1. AbA CaC AbA BcB stacking configuration of 4-layer MoS₂, sites lettered from the bottom, anions in capitals: r2SCAN+rVV10 interplanar spacing across the van der Waals gap between layers 1 and 2 from the bottom 3.103 Å, interplanar spacing across the van der Waals gap between layers 2 and 3 from the bottom 3.096 Å, interplanar spacing across the van der Waals gap between layers 3 and 4 from the bottom 3.103 Å
2. 5-layer stack of BN in Ab Bc Ca Ac Cb stacking, sites lettered from the bottom, anions in capitals: LDA (remark: not checked against measurements) interplanar spacing across the van der Waals gap between layers 1 and 2 from the bottom 3.227 Å, interplanar spacing across the van der Waals gap between layers 2 and 3 from the bottom 3.234 Å, interplanar spacing across the van der Waals gap between layers 3 and 4 from the bottom 3.254 Å, interplanar spacing across the van der Waals gap between layers 4 and 5 from the bottom 3.223 Å
3. 3-layer stack of InSe in AbbA BccB CbbC stacking, sites lettered from the bottom, anions in capitals: rev-vdW-DF2 (remark: not checked against measurements) interplanar spacing across the van der Waals gap between layers 1 and 2 from the bottom 3.001 Å, interplanar spacing across the van der Waals gap between layers 2 and 3 from the bottom 3.074 Å